Computed values

r²SCAN+U predicts that Pb₄VSb₃O₁₃ in Cm, no. 8 has a mean Bader charge on lead atoms of 1.39 e, a mean Bader charge on vanadium atoms of 2.02 e, a mean Bader charge on antimony atoms of 3.08 e and a mean Bader charge on oxygen atoms of -1.29 e.